Calculated properties

rev-vdW-DF2 predicts that the decomposition of AlH(CH$_{3}$)$_{2}$* to Al(CH$_{3}$)$_{2}$* + H* over Al/Ni-terminated NiAl(110) in the presence of preadsorbed atomic chlorine (7.5 atoms/nm²) (0.94 nm² cell) (remark: this method missed its lab check on clean surfaces' barriers; the saddle has no imaginary mode on a rigid slab; the saddle is mainly another motion than the bond's breaking) has a TS energy vs. gas-phase reactant of -1.53 eV and a ΔΔE_TS (covered − clean, each vs. gas phase) of 0.19 eV.
ωB97M-V/SMD//B3LYP-D4 gives the aqueous etch step in which the Si-O bond of the Zr-silicate cluster SiF$_{3}$-OZr(OH)$_{3}$ is acid-hydrolyzed with H$_{3}$O⁺ (3 further explicit waters, etchant at 1 mol/L, associative path) (remark: this method missed its lab check; includes the metal's uptake of water; the metal may hold too few waters; forms with a further bridge, which can be much lower, were left out) an E$_{elec}$(RC) rel. to isolated reactants of -134.1 kJ/mol, an electronic energy of the first saddle point (Si–O bond making with H transfer) relative to the separated-reactant asymptote of -88.7 kJ/mol, an electronic energy change from the separated reactants to the first intermediate (adduct) of -129.2 kJ/mol, an electronic energy of TS2 (H transfer) relative to the separated reactants of -85.0 kJ/mol, a ΔE$_{elec}$ of INT2 (adduct) vs. separated reactants of -117.8 kJ/mol and a ΔE(TS3, Si–O cleavage) relative to isolated reactants of -86.0 kJ/mol.
a mean-field microkinetic model on optB88-vdW//rev-vdW-DF2 (worse than guessing on published processes) predicts that thermal ALD of Ni on Ni(111) from Ni(Me-amd)2, then O2, then H2 (doses: 10 Pa for 2 s then 100 Pa for 10 s then 100 Pa for 10 s, with 5 s purges, Me-amd: N,N'-dimethylacetamidinate) (remark: this model missed its lab check; the model has no sink for the precursor's carbon, so any that stays limits growth; no sign that the precursor is stable) has a maximum deposition temperature within the ALD window, scanned from 50 to 400 °C of 400 °C.
HSE06 ΔSCF on r2SCAN geometries predicts that Cl on O's site next to Ge on Al's site in alpha-Al2O3 (R-3c) (charge -2, atom: Ge with 3 O at 2.05 to 2.11 Å, 1 Al at 2.46 Å and 1 Cl at 2.65 Å, part of the defect) (remark: such values missed their lab check) has a Ge 2p core-level shift with respect to Ge_Al in the +1 charge state of -5.95 eV.
harmonic transition-state theory on r2SCAN+rVV10//rev-vdW-DF2 gives the Si$_{2}$H$_{6}$* → 2 SiH$_{3}$* reaction on silicon-terminated tetragonal MoSi$_{2}$(112) precovered with 4.8 chlorine atoms per nm² (1.24 nm² cell) (remark: the same calculation in rev-vdW-DF2 missed its lab check on clean surfaces' barriers; the surface itself rearranges; the layer rearranges into a higher form than its reference, and a lower one may exist; DFT didn't follow the whole path; further bonds break past the saddle) a base-10 logarithm of the forward reaction rate constant in s⁻¹ at 200 °C of 3.7, a base-10 logarithm of the forward reaction rate constant in s⁻¹ at 300 °C of 5.0, a base-10 logarithm of the forward reaction rate constant in s⁻¹ at 400 °C of 6.0, a log10(k$_{rev}$/s⁻¹) at 300 °C, per site at unit coverages of -0.4 and a log10 of the probability of reaction per impinging gas molecule at 300 °C, provided the layer does not block it of -8.6.
DFT-PBEsol gives a single Pt adatom at a B step (with a triangular microfacet) of Ru(0001) an adatom energy at the step bottom relative to the terrace of -0.850 eV.
PBE0-D3(BJ)//ωB97X-D3(BJ) gives the gas-phase channel e⁻ + NbCl$_{5}$·C5H5N → NbCl$_{4}$·C5H5N + Cl⁺ + 2 e⁻ (py: pyridine) (remark: not checked against measurements) a thermodynamic threshold energy at 0 K of 15.91 eV.
ωB97M-V/C-PCM//B3LYP-D4 predicts that the aqueous cleavage of the Si-O bond of SiF-O at a corner of the prism Si6O9, on the edge between its two triangles, whose other corners bear H (a cluster model of SiO2) by acid hydrolysis with H3O⁺ (3 further explicit waters, etchant at 1 mol/L, associative path) (remark: this method missed its lab check; the change with temperature is unreliable; a structure keeps a stray imaginary mode; probably too high, as the hydronium must stay beside the bond) has a log10(k$_{Eyring}$/s⁻¹) per bond at 80 °C with 1 mol/L etchant of -5.2 and a log10(k$_{Eyring}$/s⁻¹) per bond at 160 °C with 1 mol/L etchant of -3.8.
DFT (r2SCAN) predicts that an In atom (bonded to 6 O; 3.74 Å from the defect) at an O vacancy (charge +2; the missing O was bonded to 1 In and 3 Zn; nearest metals Zn at 2.2 Å, In at 2.3 Å, Zn at 2.3 Å, Zn at 2.9 Å and Zn at 3.7 Å) in amorphous indium gallium zinc oxide with an atomic ratio of In:Ga:Zn = 5:1:6 (remark: such values missed their lab check, which had only other elements; a learned potential made the glass; includes a lasting rearrangement of the glass; the sign means little, as η is near 1) has a C_Q(¹¹⁵In) of 147 MHz and an EFG asymmetry parameter η of 0.99.
hybrid DFT (HSE06) gives Zr on Si's site next to interstitial Cu in alpha-quartz SiO2 (P3221) (charge 0, spin 1/2, about C1 symmetry, nucleus: O with 1 Si at 1.59 Å and 1 Zr at 1.99 Å, 2.69 Å from the atom with the most spin) (remark: this charge is never the stable one) an a$_{iso}$(¹⁷O) of -27.7 MHz, an anisotropic ¹⁷O hyperfine coupling constant b (A∥ = a + 2b) of -12.6 MHz, an oxygen-17 quadrupole coupling constant (QCC) of -2.76 MHz, an EFG asymmetry parameter η of 0.38, a N↑ − N↓ in the atom's Voronoi cell of 0.093 electrons and a s contribution to the site's PAW-sphere spin magnetisation of 0.003 electrons.
r2SCAN+rVV10 predicts that a single iron atom on the (110) face of tungsten has a shortest distance to an W atom at the most stable adsorption site of 2.45 Å, an adatom z coordinate at its ground-state site, with the clean surface's topmost atom at z = 0 of 1.84 Å, a Bader charge q in the most favorable site of -0.03 e and an abs(m$_{s}$) of the adatom from Hirshfeld partitioning, lowest-energy adsorption site of 2.91 μ_B.
hybrid DFT (HSE06) gives substitutional boron on the beryllium site (BBe) in wurtzite beryllium oxide (P6$_{3}$mc, no. 186) (net spin 1 μB at charge -2 and 0 μB at charge -3, in a metastable form at charge -3) (remark: it has rearranged away from the named sites; one charge is never the lowest (negative U); such values missed their lab check) a FWHM at 0 K of the luminescence from hole capture by a centre of charge -3 of 0.85 eV.
RPBE on r2SCAN geometries gives iron diffusion via vacancies in cubic cobalt disilicide (Fm$\bar{3}$m, no. 225) (on Co's site, paired with a vacancy of Co) (remark: the same calculation in r2SCAN missed its lab check; an upper bound; a lower path may be missing) an E$_{a}$ for diffusion at constant c$_{v}$ of 2.01 eV.
rev-vdW-DF2 gives the reaction SiH4* + F* → SiH3* + HF* on Si-terminated ZrSi2(021) (axes c < a < b) (remark: not checked against measurements) an energy change of the surface reaction, each species adsorbed on its own of 0.25 eV.
r2SCAN with HSE06 band edges predicts that substitutional tungsten on the lanthanum site (WLa) in C-type lanthanum oxide (on the 24d site with 6 O neighbours at a mean 2.45 Å, with the pure elements as reservoirs) (remark: not checked against measurements) has a defect formation energy with E$_{F}$ halfway between the VBM and CBM of 3.26 eV and a defect charge state q (E$_{F}$ at midgap) of 3 e.
r2SCAN ΔSCF gives an O atom (neighbours Zn at 1.97 Å (which has 4 O), Zn at 2.03 Å (4 O), In at 2.11 Å (5 O), In at 2.31 Å (6 O); 2.23 Å from the defect) at an O vacancy (charge +2; the missing O was bonded to 2 In and 2 Zn; nearest metals Zn at 1.7 Å, In at 2.2 Å, In at 2.3 Å, Zn at 2.9 Å and Zn at 3.2 Å) in In-Zn-O in the amorphous phase (In:Zn at. ratio 1:2) (remark: not checked against measurements; a learned potential made the glass; without the cell's charged background, about 0.2 eV higher per unit of positive charge) an O 1s XPS binding energy shift vs. the mean over O atoms in the defect-free film of 0.63 eV.
ωB97M-V/SMD//B3LYP-D4 predicts that the aqueous cleavage of the Zr-O bond of ZrF3-OSi(OH)3 (a cluster model of a silicate of Zr) by water (3 further explicit waters, in pure water, hydrolysis) (remark: this method missed its lab check; includes the metal's uptake of water; the metal may hold too few waters; forms with a further bridge, which can be much lower, were left out) has a ΔG$_{RC}$ relative to isolated reactants (T = 25 °C) of -77.7 kJ/mol, a relative Gibbs free energy of the Zr–O cleavage TS at 25 °C (separated reactants = 0) of -24.7 kJ/mol and a Gibbs energy ΔG of the post-reactive complex relative to the reactants at infinite separation (25 °C) of -53.0 kJ/mol.
hybrid DFT (HSE06) gives the hydrogen-hydrogen pair ($\mathrm{H_{i}}$–$\mathrm{H_{i}}$) in beta-silicon nitride (P6$_{3}$/m, no. 176) (net spin 0 μB at charge +2 and 1 μB at charge +1) (remark: one charge is never the lowest (negative U); the pair isn't bound at some charges; one vibration describes it poorly; from an extrapolated curve; such values missed their lab check) a Huang–Rhys factor in charge state +1, starting from the geometry of charge state +2 of 26.
DFT-PBEsol predicts that Mn at the Σ5 (001) twist grain boundary in bcc Mo (one solute atom per 0.99 nm²) (remark: the same calculation in r2SCAN missed its lab check) has a solute segregation energy to the lowest-energy site from a substitutional site in bulk Mo (negative if bound) of -0.74 eV.
rev-vdW-DF2 predicts that the band of the C-N stretch of N bonded to C and Mo (mixed with the rock of CH3 bonded to C; skeletal bend at C bonded to three C and N; the 2nd highest in wavenumber of 3 such; one mode per cell) at the reacting site after the step Si-H* + Mo(NtBu)2(NMe2)2 → Si-Mo(NtBu)2(NMe2)* + HNMe2 on H/Si(100)-(2×1) at 1 ML coverage (one H on each dimerized Si) (1.2 nm² cell) (remark: not checked against measurements; the product may have lower forms) has an infrared intensity I$_{⊥}$ (per cell, field perpendicular to the surface plane) of 0.0 km/mol.
r2SCAN on HSE06 geometries gives the yttrium-vacancy pair (YZr–VO) in zircon (ZrSiO$_{4}$) (charge 0, spin 1/2, about Cs symmetry, nucleus: O with 1 Si at 1.61 Å and 2 Zr at 2.23 to 2.25 Å, 1.61 Å from the atom with the most spin) (remark: this charge is never the stable one) an oxygen-17 quadrupole coupling constant (QCC) of 3.28 MHz and a N↑ − N↓ in the atom's Voronoi cell of 0.088 electrons.
DFT (r2SCAN) predicts that Fe_In substitutional defect at a 30° Shockley partial with P core in cubic indium phosphide (F$\bar{4}$3m, no. 216) (Burgers vector 1/6⟨112⟩, line along ⟨110⟩, glide plane (111), core structure: glide set, with its core atoms paired along the line, one defect per 16.7 Å of line) has a d$_{NN}$(Fe) at the dislocation core, q = -1 of 2.40 Å, a Loewdin partial charge of the iron atom at the dislocation core, for overall defect charge -1 of 0.99 e, a Hirshfeld μ(Fe), core site, charge state -1 of 3.39 μ_B, a distance of the lowest-energy site from the dislocation core centre, charge state -1 of 1.9 Å and a percentage excess in Voronoi volume, in the pristine core, at its preferred site in charge state -1 of 9.8 %.
r2SCAN+rVV10 predicts that the reaction Si-O + HF → Si-F + H-O of one molecule with one Si-O bond in amorphous Y2Si2O7 (at one 1.65 Å bond picked for a low product, with the attacked Si bonded to 4 O, and the leaving O to 1 Si and 2 Y at angles of 92° and 122° to the bond, in the product) (remark: a learned potential made the glass; other bonds change too; the molecule falls apart with no barrier) has a Si–O distance (attacked atom to leaving atom) of 3.25 Å, a distance between the attacked Si and the F of the molecule of 1.64 Å, a F(molecule)–H(transferred) distance of 3.25 Å and a separation between the departing oxygen and the hydrogen being transferred of 0.97 Å.
r2SCAN+rVV10 on rescaled rev-vdW-DF2 geometries predicts that Si-terminated TaSi$_{2}$(10$\bar{1}$2) with subsurface interstitial N (the most weakly bound atom of an adsorbed layer of 9.8 N atoms/nm² (10 per cell), with the others left on the surface, most stable site 2.15 to 4.3 Å deep) (remark: the same calculation in rev-vdW-DF2 missed its lab check on pure metals; the layer reconstructs the surface, and other reconstructions may be lower) has an energy with respect to surface-adsorbed N of 2.02 eV.
DD-RSH-CAM predicts that substitutional iridium on the aluminum site (IrAl) in cubic Ga$_{3}$AlP$_{4}$ (P$\bar{4}$3m, no. 215) (an ordered alloy) (remark: a charge may not be stable) has a highest thermodynamically stable charge state of 2 e and a lowest stable charge state of -2 e.
r2SCAN on HSE06 geometries predicts that substitutional rhenium on the gallium site (ReGa) in monoclinic IGZO (P2/m, no. 10) (Ga and Zn ordered in rows, charge +2, spin 1, about Cs symmetry, nucleus: Re with 5 O at 1.81 to 2.10 Å, part of the defect and with the most spin) (remark: transition-metal guests' couplings missed their lab check; the orbital term is left out, and may be large) has an anisotropic ¹⁸⁷Re hyperfine constant b (A∥ = a + 2b) of 105 MHz.
DFT-PBEsol gives antipolar orthorhombic (Pbca) HfO2 with La on 9.38% of the cation sites and P on 9.38% of the cation sites (stress-free, one quasi-random Hf26La3P3O64 cell) (remark: not checked against measurements) a total energy difference with respect to the monoclinic polymorph of 70.7 meV per formula unit.
r2SCAN molecular dynamics gives the recoil ejection of MoCl from the surface of ML MoS$_{2}$:Cl (Cl in place of S, 2.9 per nm²) (kick along the outward normal to the group MoCl as a whole with ligands that it shared with its neighbours, which has 4 Mo-S, 1 Mo-Cl and 2 Cl-Mo bonds to the surface and whose Mo lies 1.90 Å below the highest atom, 1.40 nm² cell at 0 K, one trajectory after a recoil of 14.76 eV, the departing fragment being the kicked atoms with any ligands that hung on them, less any that have broken away) a restoring (binding) force on the ejecting fragment at 12.87 fs of 8.79 eV/Å, a restoring (binding) force on the ejecting fragment at 25.24 fs of 7.31 eV/Å, a restoring (binding) force on the ejecting fragment at 40.58 fs of 2.70 eV/Å, a restoring (binding) force on the ejecting fragment at 60.83 fs of 0.84 eV/Å, a restoring (binding) force on the ejecting fragment at 78.66 fs of 1.34 eV/Å and a restoring (binding) force on the ejecting fragment at 100.09 fs of 1.84 eV/Å.
LAK on r2SCAN geometries predicts that an O atom (bonded to 1 In and 3 Zn; 3.44 Å from the defect) at an O vacancy with one H 2.9 Å away (charge -1; as H on metal; the missing O was bonded to 4 Zn; the metals nearest to the vacant site are Zn at 1.1 Å, Zn at 1.6 Å, Zn at 2.2 Å, Zn at 3.2 Å and Zn at 3.3 Å) in amorphous In-Ga-Zn oxide (In:Ga:Zn = 1:1:4) (remark: such values missed their lab check; a learned potential made the glass; metals trap two of the electrons, and in HSE06 such forms are almost never as stable as charge +1; includes a lasting rearrangement of the glass) has an oxygen-17 quadrupolar coupling C_Q of 2.54 MHz.
rev-vdW-DF2 predicts that the reaction SiH3CH3* → SiH2CH3* + H* on Si-terminated Mo3Si(110) precovered with 11.1 C per nm² (1.35 nm² cell) (remark: this method missed its lab check on clean surfaces' barriers; the layer has a lower arrangement that the search missed; the surface itself rearranges; counts from the reactant's rearranged layer; may include a further rebuilding of the surface; it binds differently on the clean surface) has a ΔΔE_TS (covered − clean, each vs. gas phase) of 1.21 eV.
ωB97M-V/SMD//B3LYP-D4 predicts that the second transition state in the aqueous cleavage of the Si-Cl bond of Si(SiH3)3-Cl (a cluster model of silicon after a halogen's etch) by HF (4 further explicit waters, etchant at 1 mol/L, associative path; at this point: Si-Cl breaks) has a WBI(Si–Cl_leaving) of 0.18, an IAO partial charge of the central Si of 0.46 e and an IAO charge on the leaving Cl of -0.73 e.
r2SCAN+rVV10 gives H$_{2}$O$_{2}$ adsorbate on a clean In$_{0.5}$Ga$_{0.5}$As(110) substrate (coverage 0.69 per nm², intact) (remark: the alloy is an ordered stand-in; at best metastable, as a reacted form is lower in r2SCAN+rVV10) a d$_{min}$(O_ads-Ga_surf) of 2.15 Å, a largest-magnitude change in O-H bond length on adsorption (signed) of 0.025 Å and a maximum adsorption-induced O–O bond length change of -0.003 Å.